First-principles data

compound  symmetry  system  functional  remark  result  observed
PtTe  P63/mmc  on the lattice of ZrTe  DFT (PBEsol)  doubtful  density of states N(E) averaged over approximately E<sub>F</sub> ± 0.2 eV 0.754 states/eV per atom; average band velocity magnitude at E<sub>F</sub> 5.102 10⁵ m/s; direction-averaged Drude plasma frequency 6.130 eV; ω<sub>p</sub> ∥ c 7.067 eV  -
hexagonal close-packed Tc  -  -  LAK  -  density of states N(E) averaged over approximately E<sub>F</sub> ± 0.2 eV 1.031 states/eV per atom; average band velocity magnitude at E<sub>F</sub> 5.167 10⁵ m/s  -
ZrS  P4/nmm  -  DFT (LDA)  -  density of states N(E) averaged over approximately E<sub>F</sub> ± 0.2 eV 0.667 states/eV per atom  -
Ag  Fm-3m  -  PBE+D3(BJ)  -  density of states N(E) averaged over approximately E<sub>F</sub> ± 0.2 eV 0.264 states/eV per atom; average band velocity magnitude at E<sub>F</sub> 14.19 10⁵ m/s; direction-averaged Drude plasma frequency 9.191 eV; direction-averaged ρλ 8.415 10⁻¹⁶ Ω m²  plasma energy = 9 eV
Heusler LiPd<sub>2</sub>Ge  -  -  DFT (PBEsol)  -  density of states N(E) averaged over approximately E<sub>F</sub> ± 0.2 eV 0.444 states/eV per atom; average band velocity magnitude at E<sub>F</sub> 7.206 10⁵ m/s  -
RuIr  P-3m1  -  DFT (PBEsol)  -  density of states N(E) averaged over approximately E<sub>F</sub> ± 0.2 eV 0.849 states/eV per atom; average band velocity magnitude at E<sub>F</sub> 5.376 10⁵ m/s; Hill-averaged shear modulus G<sub>H</sub> 180.4 GPa; E<sub>Hill</sub> 465.8 GPa; elastic stiffness constant C<sub>11</sub> 660.5 GPa; elastic stiffness constant C<sub>12</sub> 218.2 GPa  -
RhAl<sub>3</sub>  Pm-3m  -  WC  -  density of states N(E) averaged over approximately E<sub>F</sub> ± 0.2 eV 0.310 states/eV per atom; average band velocity magnitude at E<sub>F</sub> 6.251 10⁵ m/s  -
BV2  P-3m1  -  DFT (LDA)  -  density of states N(E) averaged over approximately E<sub>F</sub> ± 0.2 eV 0.724 states/eV per atom; average band velocity magnitude at E<sub>F</sub> 3.223 10⁵ m/s  -